Ag2GaAlO4 [P-3m1, trigonal] was studied in HSE06, where its computed bandgap energy equals 2.4 eV.

Within HSE06, VSbO4 [Pnna, orthorhombic] is found to have a computed bandgap energy of 2.4 eV.